With r²SCAN, we obtain for Eu1 Ga3 Ni2 (space group Cmcm) a shear modulus μ of 50.9 GPa, a tensile modulus of 131 GPa, a Poisson's ratio ν of 0.28, a calculated density of 8.06 g/cc, a modulus of hydrostatic compression of 98.1 GPa and an elastic anisotropy index Aᵁ of 0.32. With r²SCAN, we obtain for Al3 Ni1 Y1 (space group Pnma) a shear modulus μ of 66.2 GPa, a tensile modulus of 163 GPa, a Poisson's ratio ν of 0.23, a calculated density of 4.38 g/cc, a modulus of hydrostatic compression of 101 GPa and an elastic anisotropy index Aᵁ of 0.26. Calculations on Y2Ir3Ga (space group P63/mmc) with r²SCAN yield a shear modulus μ of 72.0 GPa, a tensile modulus of 190 GPa, a Poisson's ratio ν of 0.32, a calculated density of 12.8 g/cc, a modulus of hydrostatic compression of 176 GPa and an elastic anisotropy index Aᵁ of 0.60. Calculations on HoRu2Ge2 (space group I4/mmm) with r²SCAN yield a shear modulus μ of 65.3 GPa, a tensile modulus of 171 GPa, a Poisson's ratio ν of 0.31, a calculated density of 9.74 g/cc, a modulus of hydrostatic compression of 151 GPa and an elastic anisotropy index Aᵁ of 0.18. With r²SCAN+rVV10, we obtain for C10H11CrNO2 (space group P21/m) a shear modulus μ of 5.4 GPa, a tensile modulus of 14.1 GPa, a Poisson's ratio ν of 0.31, a calculated density of 1.56 g/cc, a modulus of hydrostatic compression of 12.3 GPa and an elastic anisotropy index Aᵁ of 0.61. Calculations on B2 Ho1 Os1 (space group Pnma) with r²SCAN yield a shear modulus μ of 139 GPa, a tensile modulus of 345 GPa, a Poisson's ratio ν of 0.24, a calculated density of 12.8 g/cc, a modulus of hydrostatic compression of 221 GPa and an elastic anisotropy index Aᵁ of 0.22. With r²SCAN, we obtain for Co1 Ru1 Si2 Y2 (space group P-4m2) a shear modulus μ of 69.2 GPa, a tensile modulus of 171 GPa, a Poisson's ratio ν of 0.24, a calculated density of 6.00 g/cc, a modulus of hydrostatic compression of 106 GPa and an elastic anisotropy index Aᵁ of 0.59. With r²SCAN, we obtain for H8 Na6 V1 (space group Fm-3m) a shear modulus μ of 20.1 GPa, a tensile modulus of 48.4 GPa, a Poisson's ratio ν of 0.20, a calculated density of 1.62 g/cc, a modulus of hydrostatic compression of 27.2 GPa and an elastic anisotropy index Aᵁ of 0.04. With r²SCAN+U+rVV10, we obtain for F2 Fe1 N1 (space group C2/m) a shear modulus μ of 8.9 GPa, a tensile modulus of 23.1 GPa, a Poisson's ratio ν of 0.30, a calculated density of 2.79 g/cc, a modulus of hydrostatic compression of 11.4 GPa and an elastic anisotropy index Aᵁ of 20. Calculations on C1 Fe2 Ge2 Sc2 (space group C2/m) with r²SCAN yield a shear modulus μ of 67.0 GPa, a tensile modulus of 170 GPa, a Poisson's ratio ν of 0.27, a calculated density of 5.77 g/cc, a modulus of hydrostatic compression of 121 GPa and an elastic anisotropy index Aᵁ of 0.82. Calculations on B1 Co3 Fe1 Y1 (space group P6/mmm) with r²SCAN yield a shear modulus μ of 45.8 GPa, a tensile modulus of 126 GPa, a Poisson's ratio ν of 0.37, a calculated density of 7.31 g/cc, a modulus of hydrostatic compression of 161 GPa and an elastic anisotropy index Aᵁ of 4.0. Calculations on Ga4 Sc5 Zn1 (space group P4/mmm) with r²SCAN yield a shear modulus μ of 42.2 GPa, a tensile modulus of 108 GPa, a Poisson's ratio ν of 0.29, a calculated density of 5.09 g/cc, a modulus of hydrostatic compression of 84.2 GPa and an elastic anisotropy index Aᵁ of 3.7. Calculations on ordered Ge0.25Si0.75O2 (space group P3221) with r²SCAN yield a shear modulus μ of 39.4 GPa, a tensile modulus of 89.9 GPa, a Poisson's ratio ν of 0.14, a calculated density of 3.07 g/cc, a modulus of hydrostatic compression of 41.0 GPa and an elastic anisotropy index Aᵁ of 0.69. With r²SCAN+rVV10, we obtain for In2 Mg1 S2 Se2 (space group R-3m) a shear modulus μ of 16.6 GPa, a tensile modulus of 43.0 GPa, a Poisson's ratio ν of 0.30, a calculated density of 4.43 g/cc, a modulus of hydrostatic compression of 33.4 GPa and an elastic anisotropy index Aᵁ of 1.3. With r²SCAN, we obtain for Ca2 In1 Sn1 (space group P21/m) a shear modulus μ of 25.8 GPa, a tensile modulus of 63.2 GPa, a Poisson's ratio ν of 0.23, a calculated density of 4.23 g/cc, a modulus of hydrostatic compression of 38.3 GPa and an elastic anisotropy index Aᵁ of 0.56. With r²SCAN, we obtain for ordered Ba0.8Ca0.2Mg (space group P4/mmm) a shear modulus μ of 11.8 GPa, a tensile modulus of 29.1 GPa, a Poisson's ratio ν of 0.23, a calculated density of 2.97 g/cc, a modulus of hydrostatic compression of 17.9 GPa and an elastic anisotropy index Aᵁ of 1.6. With r²SCAN, we obtain for Hf2 In3 Mg3 (space group Pmmm) a shear modulus μ of 52.7 GPa, a tensile modulus of 129 GPa, a Poisson's ratio ν of 0.22, a calculated density of 7.64 g/cc, a modulus of hydrostatic compression of 77.9 GPa and an elastic anisotropy index Aᵁ of 0.10. Calculations on CoTe6O13 (space group P-1) with r²SCAN+U yield a shear modulus μ of 32.3 GPa, a tensile modulus of 79.1 GPa, a Poisson's ratio ν of 0.23, a calculated density of 5.96 g/cc, a modulus of hydrostatic compression of 48.1 GPa and an elastic anisotropy index Aᵁ of 0.85. Calculations on Fe2 Nd2 O3 Se2 (space group I4/mmm) with r²SCAN yield a shear modulus μ of 46.8 GPa, a tensile modulus of 120 GPa, a Poisson's ratio ν of 0.28, a calculated density of 6.65 g/cc, a modulus of hydrostatic compression of 82.5 GPa and an elastic anisotropy index Aᵁ of 0.63. Calculations on Al2 Au1 Ba1 Sn1 (space group I4mm) with r²SCAN yield a shear modulus μ of 33.5 GPa, a tensile modulus of 85.0 GPa, a Poisson's ratio ν of 0.27, a calculated density of 6.87 g/cc, a modulus of hydrostatic compression of 61.1 GPa and an elastic anisotropy index Aᵁ of 0.36. With r²SCAN, we obtain for Co1 Ni2 Sc8 (space group C2/m) a shear modulus μ of 32.5 GPa, a tensile modulus of 84.9 GPa, a Poisson's ratio ν of 0.31, a calculated density of 4.17 g/cc, a modulus of hydrostatic compression of 73.0 GPa and an elastic anisotropy index Aᵁ of 0.16. Calculations on La1 Ni1 Pt1 Y1 (space group Amm2) with r²SCAN yield a shear modulus μ of 24.2 GPa, a tensile modulus of 66.0 GPa, a Poisson's ratio ν of 0.37, a calculated density of 8.85 g/cc, a modulus of hydrostatic compression of 81.9 GPa and an elastic anisotropy index Aᵁ of 0.50. With r²SCAN, we obtain for Ba1 Nd2 O4 (space group Pnma) a shear modulus μ of 50.6 GPa, a tensile modulus of 130 GPa, a Poisson's ratio ν of 0.29, a calculated density of 6.76 g/cc, a modulus of hydrostatic compression of 97.3 GPa and an elastic anisotropy index Aᵁ of 0.21. With r²SCAN, we obtain for Fe4 Ir1 W1 (space group F-43m) a shear modulus μ of 108 GPa, a tensile modulus of 280 GPa, a Poisson's ratio ν of 0.30, a calculated density of 13.3 g/cc, a modulus of hydrostatic compression of 230 GPa and an elastic anisotropy index Aᵁ of 0.40. Calculations on Rb3Ag2NiF9 (space group P-3m1) with r²SCAN+U yield a shear modulus μ of 28.2 GPa, a tensile modulus of 74.8 GPa, a Poisson's ratio ν of 0.33, a calculated density of 5.03 g/cc, a modulus of hydrostatic compression of 72.2 GPa and an elastic anisotropy index Aᵁ of 0.34. With r²SCAN, we obtain for Cu1 Hf4 Ru3 (space group Pmmm) a shear modulus μ of 75.2 GPa, a tensile modulus of 199 GPa, a Poisson's ratio ν of 0.32, a calculated density of 13.3 g/cc, a modulus of hydrostatic compression of 188 GPa and an elastic anisotropy index Aᵁ of 0.49. Calculations on C12H12Cu3N8 (space group P-1) with r²SCAN+rVV10 yield a shear modulus μ of 13.6 GPa, a tensile modulus of 34.0 GPa, a Poisson's ratio ν of 0.25, a calculated density of 2.25 g/cc, a modulus of hydrostatic compression of 15.4 GPa and an elastic anisotropy index Aᵁ of 7.4. Calculations on cubic pyrochlore scandium pyrogermanate with r²SCAN yield a shear modulus μ of 137 GPa, a tensile modulus of 344 GPa, a Poisson's ratio ν of 0.26, a calculated density of 5.20 g/cc, a modulus of hydrostatic compression of 235 GPa and an elastic anisotropy index Aᵁ of 0.19. With r²SCAN, we obtain for Mg1 O8 P2 Sn1 (space group C2/m) a shear modulus μ of 66.0 GPa, a tensile modulus of 159 GPa, a Poisson's ratio ν of 0.20, a calculated density of 4.05 g/cc, a modulus of hydrostatic compression of 78.7 GPa and an elastic anisotropy index Aᵁ of 0.69. With r²SCAN, we obtain for Ba2 Cu2 Zn3 (space group C2/m) a shear modulus μ of 16.3 GPa, a tensile modulus of 43.9 GPa, a Poisson's ratio ν of 0.34, a calculated density of 6.24 g/cc, a modulus of hydrostatic compression of 46.0 GPa and an elastic anisotropy index Aᵁ of 3.5. Calculations on Ba1 Ir2 Ni1 (space group R-3m) with r²SCAN yield a shear modulus μ of 42.5 GPa, a tensile modulus of 112 GPa, a Poisson's ratio ν of 0.32, a calculated density of 10.5 g/cc, a modulus of hydrostatic compression of 95.0 GPa and an elastic anisotropy index Aᵁ of 8.0. Calculations on Ga4 Pd5 Pt4 (space group I4/m) with r²SCAN yield a shear modulus μ of 45.1 GPa, a tensile modulus of 125 GPa, a Poisson's ratio ν of 0.38, a calculated density of 13.7 g/cc, a modulus of hydrostatic compression of 171 GPa and an elastic anisotropy index Aᵁ of 0.43.